Simulation summary

- the reaction CH3CH2OH* + F* → CH3CH2O* + HF* on Rh(111) precovered with 9.9 F per nm², 1.01 nm² cell: rev-vdW-DF2 (remark: this method missed its lab check on clean surfaces' barriers) activation barrier from the separately adsorbed reactants 0.67 eV
- CHCCCHCCHO* + O* -> CHCCCHCCO* + OH* on Ir (100): RPBE//rev-vdW-DF2 (remark: close to its periodic image, so may depend on the cell's size) activation barrier from the separately adsorbed reactants 1.34 eV
- reaction IrF6* + Al* → IrF5* + AlF* on Al/Ir-terminated IrAl(110) precovered with 3.9 Al per nm², 1.02 nm² cell: optB88-vdW//rev-vdW-DF2 (remark: the same calculation in rev-vdW-DF2 missed its lab check on clean surfaces' barriers; an adsorbed state may be short-lived; it may split as it lands; the saddle is mainly another motion than the bond's breaking; further bonds break past the saddle) activation barrier from the separately adsorbed reactants 0.32 eV
- the reaction HfI4* + SiH3* → HfI3* + SiH3I* on Si-terminated HfSi(210) (axes b < c < a): optB88-vdW//rev-vdW-DF2 (remark: the same calculation in rev-vdW-DF2 missed its lab check) activation barrier from the separately adsorbed reactants 0.54 eV